Computed values

crystal  symmetry  case  functional  remark  result
ScBiS3  P21/m, no. 11  tin on the bismuth site (Sn_Bi)  hybrid DFT (HSE06)  further charges may be stable  (+/-) transition level above the valence band 0.88 eV; (+/-) transition level below the conduction band 0.94 eV
MgSrGe  Pnma, no. 62  lanthanum on the strontium site (La_Sr)  r2SCAN with HSE06 band edges  further charges may be stable  (+/0) donor level above the valence band 0.39 eV; (+/0) donor level below the conduction band 0.01 eV
ilmenite-type SnMgO3  R-3, no. 148  manganese on the tin site (Mn_Sn)  hybrid DFT (HSE06)  -  (+/0) donor level above the valence band 0.35 eV; (+/0) donor level below the conduction band 4.16 eV; (0/-) acceptor level above the valence band 3.16 eV; (0/-) acceptor level below the conduction band 1.35 eV; (-/2-) double acceptor level above the valence band 4.14 eV; (-/2-) double acceptor level below the conduction band 0.38 eV
SrSiN2  P21/c, no. 14  native silicon interstitial (Si_i)  DD-RSH-CAM  further charges may be stable  (4+/2+) transition level above the valence band 1.13 eV; (4+/2+) transition level below the conduction band 3.71 eV; (2+/+) double donor level above the valence band 2.63 eV; (2+/+) double donor level below the conduction band 2.21 eV; (+/0) donor level above the valence band 3.06 eV; (+/0) donor level below the conduction band 1.78 eV
CdCa9O10  C2/m, no. 12  native oxygen interstitial (O_i)  hybrid DFT (HSE06)  -  (+/0) donor level above the valence band 0.32 eV; (+/0) donor level below the conduction band 4.77 eV; (0/2-) transition level above the valence band 3.44 eV; (0/2-) transition level below the conduction band 1.65 eV
rock-salt SrTe  Fm-3m, no. 225  native tellurium interstitial (Te_i)  hybrid DFT (HSE06)  -  (2+/+) double donor level above the valence band 0.03 eV; (2+/+) double donor level below the conduction band 2.42 eV; (+/0) donor level above the valence band 0.24 eV; (+/0) donor level below the conduction band 2.20 eV
CuMg2AlSe4  I-42m  N on Se's site  hybrid DFT (HSE06)  further charges may be stable  (0/-) acceptor level above the valence band 0.45 eV; (0/-) acceptor level below the conduction band 2.26 eV
GaAl7O12  R-3  N on O's site, site 18f at 0.0 0.16 0.25  hybrid DFT (HSE06)  -  (3+/2+) triple donor level above the valence band 0.98 eV; (3+/2+) triple donor level below the conduction band 6.47 eV; (2+/+) double donor level above the valence band 1.18 eV; (2+/+) double donor level below the conduction band 6.27 eV; (+/0) donor level above the valence band 1.40 eV; (+/0) donor level below the conduction band 6.05 eV
Zn2TeSe  P3m1  Te vacancy  r2SCAN+rVV10 with HSE06 band edges  further charges may be stable  (2+/0) transition level above the valence band 0.40 eV; (2+/0) transition level below the conduction band 1.10 eV
NASICON-type NaSn2P3O12  R-3c, no. 167  magnesium on the sodium site (Mg_Na)  r2SCAN with HSE06 band edges  -  (+/-) transition level above the valence band 4.00 eV; (+/-) transition level below the conduction band 1.36 eV
fluorite CaF2  -  complex of a native fluorine interstitial and sodium on the calcium site (F_i–Na_Ca)  hybrid DFT (HSE06)  -  (+/0) donor level above the valence band 0.80 eV; (+/0) donor level below the conduction band 8.65 eV; (0/-) acceptor level above the valence band 1.48 eV; (0/-) acceptor level below the conduction band 7.97 eV; (-/2-) double acceptor level above the valence band 2.57 eV; (-/2-) double acceptor level below the conduction band 6.88 eV
GaLiSi2O6 clinopyroxene  C2/c, no. 15  gallium antisite on the lithium site (Ga_Li)  r2SCAN with HSE06 band edges  further charges may be stable; The perfect crystal gains by a distortion that a defect or a carrier set off in another calculation, so it is probably unstable at 0 K, and these numbers are for the undistorted form  (2+/+) double donor level above the valence band 3.73 eV; (2+/+) double donor level below the conduction band 2.78 eV; (+/0) donor level above the valence band 4.22 eV; (+/0) donor level below the conduction band 2.29 eV